First-principles data

Task: estimate the r²SCAN result for La$_2$Ni$_3$ZnSb$_4$ in P$\bar{4}$m2 (-1% uniaxial deformation along [110]) (remark: doubtful: the average over energy may be far from the value at the Fermi level itself, and can even change the other way).
Answer: density of states within about 0.2 eV of the Fermi level 0.362 states/eV per atom

Q: What does HSE give for V$_2$PtNi$_3$ in P4/mmm?
A: The density of states within about 0.2 eV of the Fermi level is 0.704 states/eV per atom, the shear modulus (Hill average) is 77.27 GPa, the Young's modulus (Hill average) is 208.9 GPa, the elastic constant C11 is 426.4 GPa, the elastic constant C12 is 127.6 GPa and the elastic constant C13 is 170.1 GPa.